First-principles data

SnBi₄Te₇ in P-3m1, #164, neutral bismuth-on-tellurium antisite defect (BiTe) (site 1 of 4), 36-atom cell, from the pure elements by rev-vdW-DF2 => formation energy E_f 1.26 eV
HgZn₃Se₂Te₂ in Pmm2, #25, neutral zinc-site vacancy (VZn) (site 3 of 3), 32-atom cell, from the pure elements by SCAN (remark: doubtful: it includes the strain energy of another functional's geometry) => formation energy E_f 2.53 eV
TiPtSi₂ in Pm, #6, neutral silicon-site vacancy (VSi) (site 1 of 8), 32-atom cell, from the pure elements by DFT-PBEsol => formation energy E_f 2.11 eV
MgMnS₂ in Pm, #6, neutral copper interstitial (Cuᵢ), 32-atom cell, from the pure elements by DFT (LDA) (remark: doubtful: it includes the strain energy of another functional's geometry) => formation energy E_f 0.89 eV
HfSSe, neutral Hf vacancy (next to 1 S and 5 Se) in a sheet, 27-atom cell, from the pure elements by DFT (LDA) => formation energy E_f 6.00 eV
Sb₄Se₃Te₃ in P-1, #2, neutral tellurium-site vacancy (VTe) (3-fold site), 30-atom cell, from the pure elements by DFT (LDA) => formation energy E_f 1.42 eV
SnGe₃Si₈ in P3m1, #156, neutral silicon-site vacancy (VSi) (site 5 of 8), 36-atom cell, from the pure elements by PW91 (remark: doubtful: it includes the strain energy of another functional's geometry) => formation energy E_f 2.23 eV
Hf₃ZrO₈ in Pmm2, #25, neutral oxygen-site vacancy (VO) (site 2 of 6), 24-atom cell, from the pure elements by optB86b-vdW (remark: doubtful: it includes the strain energy of another functional's geometry) => formation energy E_f 6.58 eV
SnGe2Si7 in Cm, neutral Ge vacancy (next to 4 Si), 30-atom cell, from the pure elements by DFT-PBEsol (remark: doubtful: it includes the strain energy of another functional's geometry) => formation energy E_f 3.22 eV
Li₃Au in Fm-3m, #225, neutral gold-site vacancy (VAu), 32-atom cell, Au-rich by MACE-MPA-0 (machine-learned potential) => formation energy E_f 1.90 eV
MgZn₄O₅ in R3m, #160, neutral oxygen-site vacancy (VO) (site 1 of 5), 30-atom cell, from the pure elements by optB88-vdW (remark: doubtful: it includes the strain energy of another functional's geometry) => formation energy E_f 4.73 eV
LaYAl2O6 in R32, neutral Y vacancy, 40-atom cell, from the pure elements by DFT (LDA) (remark: doubtful: it includes the strain energy of another functional's geometry) => formation energy E_f 12.66 eV
HfTi₃N₄ in R-3m, #166, neutral titanium-site vacancy (VTi) (site 1 of 2), 32-atom cell, from the pure elements by PET-OMAD-S (machine-learned potential) => formation energy E_f 3.75 eV
ZrTi₃Si₃Ge in Pm, #6, neutral titanium-site vacancy (VTi) (site 1 of 3), 32-atom cell, from the pure elements by DFT-r2SCAN (remark: doubtful: it includes the strain energy of another functional's geometry) => formation energy E_f 3.19 eV
Pd, neutral carbon interstitial (Cᵢ), 27-atom cell, from the pure elements by DFT-PBEsol (remark: doubtful: it includes the strain energy of another functional's geometry) => formation energy E_f -0.07 eV
FeSi-type PtAl, neutral aluminum-on-platinum antisite defect (AlPt), 32-atom cell, Al-rich by DFT-r2SCAN => formation energy E_f -0.22 eV
Al₂AsPO₈ in I-4, #82, neutral oxygen-site vacancy (VO) (site 4 of 4), 24-atom cell, from the pure elements by AM05 (remark: doubtful: it includes the strain energy of another functional's geometry) => formation energy E_f 2.73 eV
Cd₃Hg₃SSe₅ in P3m1, #156, neutral sulfur-on-mercury antisite defect (SHg) (site 2 of 3), 36-atom cell, from the pure elements by DFT-r2SCAN => formation energy E_f 2.23 eV
In₂TeSe in P1, #1, neutral tellurium-site vacancy (VTe) (site 1 of 4), 32-atom cell, from the pure elements by PET-OMat-S (machine-learned potential) (remark: doubtful: it includes the strain energy of another functional's geometry) => formation energy E_f 1.20 eV
CoAg₂Cu in Cm, #8, neutral cobalt-on-silver antisite defect (CoAg) (next to 7 Ag, 3 Co and 2 Cu), 24-atom cell, from the pure elements by vdW-DF (remark: doubtful: it includes the strain energy of another functional's geometry) => formation energy E_f -0.29 eV
fluorite-type BaF₂, neutral lithium interstitial (Liᵢ), 24-atom cell, Ba-rich by SevenNet-l3i5+D3(BJ) (machine-learned potential) (remark: doubtful) => formation energy E_f 0.70 eV
GaP in R-3m, #166, neutral hydrogen interstitial (Hᵢ), 28-atom cell, Ga-rich by r2SCAN+D3(BJ) (remark: doubtful: it includes the strain energy of another functional's geometry) => formation energy E_f 1.68 eV
rhombohedral ZnIn₂S₄ in R3m, #160, neutral indium-on-zinc antisite defect (InZn), 28-atom cell, from the pure elements by r2SCAN+D3(BJ) => formation energy E_f 0.21 eV
In₂PSb in P3m1, #156, neutral phosphorus-on-indium antisite defect (PIn) (next to 1 P and 3 Sb), 36-atom cell, from the pure elements by vdW-DF-cx (remark: doubtful: it includes the strain energy of another functional's geometry) => formation energy E_f 1.51 eV